| Formula | Case | Method | Remark | E$_{vac}$(modified) − E$_{vac}$(unmodified), each relative to the potential deep in the slab [eV] |
|---|---|---|---|---|
| Ge(100)-(2×1) slab with one H per dimer atom, after 3.1 HCl molecules per nm² are adsorbed | 1.28 nm² cell | RPBE//r2SCAN+rVV10 | a rebuilt layer, which a real surface needn't reach; r2SCAN+rVV10 missed its lab check on level shifts | 0.88 |
| β-Si3N4(10-10) with 4.5 NH2 and 4.5 NH per nm², after replacing 1.5 NH2 per nm² by F | 1.32 nm² cell | rev-vdW-DF2//r2SCAN+rVV10 | - | 0.38 |